First-principles data

Task: estimate the anisotropic Eliashberg theory in r²SCAN result for orthorhombic Ti3CuO (Cmcm, No. 63).
Answer: anisotropic Eliashberg Tc with the r2SCAN functional (incl. SOC correction, if any) 2.7 K

Task: estimate the r²SCAN result for monoclinic Sc5Te5Se (C2/m, No. 12).
Answer: ρ 5.38 g/cc, formation energy ΔEcp relative to the most competing phases 58 meV/atom, crystal binding energy relative to isolated atoms 4.54 eV per atom and total DOS at the Fermi energy 0.48 per eV per atom

Q: What does r²SCAN give for Zr4CN3 (C2/m)?
A: The net magnetic moment μ is 0.00 μB/atom.

Task: estimate the r²SCAN result for orthorhombic ZnGa2GeN4 (Pmn21, No. 31).
Answer: Raman shift of the strongest line above 50 cm⁻¹ 561 cm^-1, differential Raman cross-section per unit volume of the most intense peak above 50 cm⁻¹ 79.7 10⁻⁹ per cm and steradian, total Raman scattering efficiency above 50 cm⁻¹ (excluding LO modes) 268.4 10⁻⁹ per cm and steradian, area of the most intense Raman band as a percentage of the total spectral area 30 % and maximum phonon frequency ω_max at the Gamma point (no NAC) 753 cm^-1

Q: What does HSE06 give for Ba5Sb3O (I4/mcm)?
A: The calculated direct gap Eg^dir is 0.57 eV.

Q: What does r²SCAN+rVV10 give for tetragonal Ba3Ag2 (I4/mmm, No. 139)?
A: The E_f is -0.18 eV per atom.

Task: estimate the r²SCAN result for rhombohedral AgScSeS (R3m, No. 160).
Answer: bulk modulus 69 GPa

Q: What does r²SCAN+rVV10 give for tetragonal Sr2NbO4 (I4/mmm, No. 139)?
A: The reflectance difference between polarizations at 633 nm is 8 points.

Task: estimate the r²SCAN+rVV10 result for orthorhombic FeTi6N4 (Cmcm, No. 63).
Answer: bulk modulus 248 GPa

Task: estimate the HSE06 result for monoclinic Pb3V2O8 (lead orthovanadate) (C2, No. 5).
Answer: ε(0) 29.1
Experiment gives Pb3V2O8 (P21/c) a static permittivity of 30 (ceramic, 298 K, approximate value).

Q: What does Boltzmann equation in r²SCAN+rVV10 give for orthorhombic SrCaMgAs2 (Cmc21, No. 36)?
A: The Wigner coherence term as a fraction of the total lattice thermal conductivity at 300 K (r2SCAN, Boltzmann transport) is 4.76 %, the ratio of κL in the most conductive direction to that in the least conductive at 300 K (Boltzmann transport, r²SCAN) is 1.60, the κ_lat along the lowest-conductivity axis (T = 300 K, BTE, r²SCAN) is 2.26 W/(m K), the average frequency-normalised phonon linewidth at 300 K (Boltzmann transport, r2SCAN) is 1.44 % and the r²SCAN+rVV10 κl,avg at T = 300 K is 2.83 W/(m K).

Task: estimate the r²SCAN result for rhombohedral AcGaN (R-3m, No. 166).
Answer: elastic shear modulus 43 GPa and elastic modulus (E) 111 GPa